- amorphous Zn80Hf20 oxide: r²SCAN with HSE06's shift (remark: a learned potential made the glass) index of refraction (n) for 633 nm light 2.025